Calculated properties

rev-vdW-DF2 run on clean Si0.25Ge0.75(001)-2×1, band of the Si-H stretch of SiH bonded to two Ge and Si (one mode per cell) at the reacting site after the step SiH3CH3(g) → SiH2CH3* + H* (at the two atoms of one dimer (bare Si and bare Si)), 2.5 nm² cell (remark: the product may have lower forms) finished: mean bond distance of the stretching bonds = 1.508 angstrom
optB88-vdW//rev-vdW-DF2 run on reaction AlH2(EtCp)* → AlH2* + (EtCp)* on Al/Ru-terminated RuAl(110) (remark: the same calculation in rev-vdW-DF2 missed its lab check; an adsorbate's ring lies on the surface, and has nearly left its metal; close to its periodic image, so may depend on the cell's size; the barrier may be too low, as DFT didn't follow the whole path) finished: activation energy from the adsorbed reactant = 1.28 eV
r²SCAN run on β-Si3N4 (space group P63/m), B on Si's site next to O on N's site, on the N site with 3 Si neighbours at a mean 1.73 Å, net spin 0 μB at charge 0 and 1 μB at charge -1 (remark: one charge is never the lowest (negative U); such values missed their lab check) finished: structural relaxation energy of the q = 0 state from the atomic positions of the q = -1 state = 1.44 eV, Huang–Rhys factor in charge state 0, starting from the geometry of charge state -1 = 19, effective vibrational energy ħΩ of the charge 0 state along the 0/-1 configuration coordinate = 72 meV, effective vibrational energy ħΩ of the charge -1 state along the 0/-1 configuration coordinate = 63 meV, free-to-bound emission linewidth at 0 K (hole capture in charge state -1) = 0.86 eV
r²SCAN ΔSCF on r²SCAN+rVV10 geometries run on hydroxyl-terminated wurtzite ZnO(0001) with bridging OH at a surface density of 5.6 nm⁻², C atom (bonded to H and 2 C) of intact adsorbed hexafluoroacetylacetone (enol), at a coverage of 0.92/nm² (remark: its lab check passed, but had no case like this; the slab has an unscreened polarization field; the slab's own field lowers the top's lines by roughly 0.2 eV against the substrate's; a bond of the surface opens) finished: C 1s core ionization energy (relative to the vacuum level of the surface with no adsorbate, calibrated using one experimental peak) = 287.36 eV
rev-vdW-DF2 run on adsorbate-free Ir(111), band of the antisymmetric deformation of CH3 bonded to Ir (mixed with the antisymmetric deformation of CH3 bonded to Ga; 2 modes per cell) at the reacting site after the step GaMe3 → GaMe2* + Me*, computational cell 1.0 nm² in area (remark: not checked against measurements; the product may have lower forms) finished: IR intensity per cell with the field normal to the surface = 0.2 km/mol
r²SCAN-D4/SMD//B3LYP-D4 run on Al–N bond-breaking step in the wet etching of AlN (modeled by the Al(OH)2(H2O)-NHAl(OH)2(H2O) cluster) by CH3COOH(aq), plus 3 explicit H2O, etchant conc. 1 M, route beginning with attachment of the incoming group to the metal (remark: this method missed its lab check; no saddle was found, so a constrained structure stands in for it; includes the metal's uptake of water; the metal may hold too few waters; forms with a further bridge, which can be much lower, were left out) finished: free energy of the second transition state (Al–N bond breaking) relative to the isolated reactants at 25 °C = 14.3 kJ/mol
TASK on r²SCAN geometries run on InAlP2 (space group P-4m2) in which Zn replaces 3.12% of the In atoms (3.4×10²⁰ cm⁻³), atomically ordered alloy, neutral dopants on a regular lattice, r2SCAN cell of the dopant-free crystal, SOC off (remark: not checked against measurements) finished: E_VBM − E_F = 0.145 eV, energy difference between the conduction band edge and the Fermi level (E_c − E_F) = 2.701 eV
LAK with a full core hole on r²SCAN geometries run on amorphous InGaO_x (In/Ga = 1/1), O atom (neighbours Ga at 1.82 Å (which has 4 O), In at 2.07 Å (5 O), In at 2.09 Å (6 O)), undefected host, quenched structure no. 7, broadening width 1 eV, energies corrected to reproduce the experimental peak in ZnO (remark: such values missed their lab check; a learned potential made the glass) finished: photon energy at which the O K-edge absorption cross section first reaches 0.25 Mb = 532.10 eV, normalized first moment of the O K-edge XAS spectrum over 528–548 eV = 538.67 eV, oxygen K-edge absorption peak energy (1st of 3 peaks) = 533.3 eV, O K-edge absorption peak energy (2nd of 3 peaks) = 538.7 eV, O K-edge absorption peak energy (3rd of 3 peaks) = 547.4 eV